First-principles data

With r2SCAN+rVV10, we obtain for FeGaSi [No. 47] a maximum local magnetic moment of 1.67 Bohr magnetons, a magnetization of 0.00 T, an absolute value of the spin polarization at EF of 0.00 % and an energetic preference for ferromagnetism over the lowest-lying alternative ordering of -97 meV per magnetic atom.
Calculations on CsGdF4 [No. 63] with r2SCAN meta-GGA (remark: the magnetic order is undecided) yield a maximum local magnetic moment of 6.82 Bohr magnetons, a magnetization of 0.00 T and an energetic preference for ferromagnetism over the lowest-lying alternative ordering of 0.0 meV per magnetic atom.
With r2SCAN meta-GGA, we obtain for Sr2La2Cu2CoO10 [No. 139] (remark: the magnetic order is undecided) a maximum local magnetic moment of 1.54 Bohr magnetons, a magnetization of 0.13 T, an absolute value of the spin polarization at EF of 7 % and an energetic preference for ferromagnetism over the lowest-lying alternative ordering of 5 meV per magnetic atom.
Calculations on Ti3Co2Au2 [No. 139] with r2SCAN meta-GGA (remark: the magnetic order is undecided) yield a maximum local magnetic moment of 1.59 Bohr magnetons, a magnetization of 0.33 T, an absolute value of the spin polarization at EF of 22 % and an energetic preference for ferromagnetism over the lowest-lying alternative ordering of 1 meV per magnetic atom.
With r2SCAN+U, we obtain for Ba10CoMo9O40 [I-4] (remark: the magnetic order is undecided) a maximum local magnetic moment of 0.53 Bohr magnetons, a magnetization of 0.01 T and an energetic preference for ferromagnetism over the lowest-lying alternative ordering of 0.0 meV per magnetic atom.
With r2SCAN meta-GGA, we obtain for CsCl-type CoSi [No. 221] a maximum local magnetic moment of 0.97 Bohr magnetons, a magnetization of 0.51 T, an absolute value of the spin polarization at EF of 41 % and an energetic preference for ferromagnetism over the lowest-lying alternative ordering of 61 meV per magnetic atom.
With r2SCAN meta-GGA, we obtain for FeNiPt [No. 62] a maximum local magnetic moment of 3.22 Bohr magnetons, a magnetization of 1.26 T, an absolute value of the spin polarization at EF of 60 % and an energetic preference for ferromagnetism over the lowest-lying alternative ordering of 68 meV per magnetic atom.
Calculations on Fe5Co9NiSi5 [P21] with r2SCAN meta-GGA (remark: the magnetic order is undecided) yield a maximum local magnetic moment of 3.10 Bohr magnetons, a magnetization of 1.52 T, an absolute value of the spin polarization at EF of 23 % and an energetic preference for ferromagnetism over the lowest-lying alternative ordering of 4 meV per magnetic atom.